Simulation summary

formula; space group; method; total hyperbolic bandwidth [cm⁻¹]; lowest optical phonon frequency [cm⁻¹]
monoclinic bismuth niobate; P2_1; r²SCAN+D3; 667; 47